Computed values

| compound | space group | theory | remark | mixing enthalpy with respect to P2/c Sc3InN4 and P2/c Sc3AlN4 [meV/atom] |
|---|---|---|---|---|
| ordered Sc0.75Al0.125In0.125N | P2 | DFT-HSE06 | doubtful: it includes the strain energy of another functional's geometry | 14.63 |